Computed values

## Al3Sc (Pm-3m), free-standing 0.61 nm thick (100) film, 3 atomic layers, both faces Al-terminated, with 6 H atoms/nm² adsorbed in an ordered layer on the top face, 300 K, current along [011]
PBEsol on rescaled r2SCAN geometries results
remark: not checked against measurements
ballistic Landauer conductance per width: 5.45 G₀/nm
conductance per unit cross-section in the ballistic limit: 0.691 ×10¹⁵ S/m²
specific ballistic conductance (G/A) divided by its bulk value: 1.20
electrical conductivity normalized to the bulk value for the same constant relaxation time: 0.961
ballistic conductance relative to the clean film along the same crystal direction: 0.978

## SrTiO$_3$–CaHfO$_3$ perovskite superlattice with (111) orientation, period of 1 + 1 cation planes, relaxed to zero stress, Pc symmetry
GGA-PBEsol results
remark: not checked against measurements
wavenumber of the lowest-lying optic mode at the Brillouin-zone centre (40-atom cell, no LO–TO splitting): 78 cm^-1
ω$_{max}$(Γ) (optical modes, 40-atom cell, no LO-TO splitting): 802 cm^-1

## SiMe3(OMe) adsorbed on hydroxylated monoclinic HfO2(-111), with 2.3 terminal OH and 2.3 bridging OH per nm², molecularly adsorbed at 0.76 per nm²
RPA+rSE@PBEsol//r2SCAN+rVV10 results
remark: not checked against measurements; at best metastable, as a reacted form is lower in r2SCAN+rVV10
energy of adsorption, negative when adsorption is favorable: -1.38 eV

## CH$_2$NCCH adsorbed on the Ru(10$\bar{1}$1) surface
detailed balance with unit sticking on optB88-vdW//rev-vdW-DF2 results
remark: the same calculation in rev-vdW-DF2 missed its lab check on binding energies
common logarithm of the desorption rate coefficient k$_{des}$ in s⁻¹ at 200 °C: -26.8
common logarithm of the desorption rate coefficient k$_{des}$ in s⁻¹ at 300 °C: -18.7
common logarithm of the desorption rate coefficient k$_{des}$ in s⁻¹ at 400 °C: -13.1

## Bi_Se in free-standing monolayer InSe
dielectric-dependent range-separated hybrid r2SCAN results
remark: such values missed their lab check
(0/+1) defect level above the top of the valence band: 0.44 eV
(0/+1) defect level below the bottom of the conduction band: 2.74 eV
ε(+1/0) vs. vacuum: -6.50 eV
(-1/0) defect level above the top of the valence band: 1.46 eV
(-1/0) defect level below the bottom of the conduction band: 1.72 eV
ε(0/-1) vs. vacuum: -5.49 eV

## H/Si$_{0.5}$Ge$_{0.5}$(100)-(2×1) with two H per dimer, one on each atom, surface Si atom (bonded to H, Si and Ge, and to O of the adsorbate; level with the adsorbate-free surface's top heavy atom) beside reacted Hf(OMe)4 (inserted into a surface Ge-Si bond), 0.82 nm⁻² coverage
r2SCAN ΔSCF on r2SCAN+rVV10 geometries results
remark: its lab check passed, but had no case like this; one random arrangement of the alloy; other products may be lower
Si 2p3/2 core ionization energy (relative to the vacuum level of the surface with no adsorbate, calibrated using one experimental peak): 105.27 eV
E$_B$(Si 2p3/2) − E$_B$(substrate Si 2p3/2): 1.32 eV
Si 2p3/2 CLS in the initial-state approximation, relative to the substrate peak: 0.77 eV
Si 2p3/2 XPS shift due to final-state effects, measured from the substrate's own peak: 0.55 eV

## amorphous In-Ga-O with In:Ga = 3:1, O atom (bonded to 2 In and 2 Ga; 2.97 Å from the defect) at an O vacancy holding two H (charge 0; as two H on metals; the missing O was bonded to 1 In and 2 Ga; nearest metals Ga at 1.8 Å, In at 2.2 Å, Ga at 2.5 Å, Ga at 2.9 Å and Ga at 3.5 Å)
r²SCAN results
remark: such values missed their lab check; a learned potential made the glass
C_Q (e²qQ/h) of ¹⁷O: 4.51 MHz
EFG asymmetry parameter η: 0.57

## aqueous-phase reaction of HF$_2$⁻ with Si(SiH$_3$)$_2$(OH)-SiH$_3$ (Si cluster model) that breaks the Si-Si bond, associative pathway, 6 additional explicit waters, etchant concentration 1 mol/L
ωB97M-V/C-PCM//B3LYP-D4 results
remark: this method missed its lab check
ΔG of the reactant complex vs. separated reactants (25 °C): 17.2 kJ mol⁻¹
ΔG‡(TS1) vs. separated reactants (Si–F formation, 25 °C): 61.6 kJ mol⁻¹
free energy of the adduct intermediate relative to the isolated reactants at 25 °C: 49.6 kJ mol⁻¹
relative Gibbs free energy of transition state 2 at 25 °C (Si–Si bond cleavage and H transfer, separated reactants taken as zero): 81.5 kJ mol⁻¹
Gibbs free energy change from the separated reactants to the product complex at 25 °C: -86.9 kJ mol⁻¹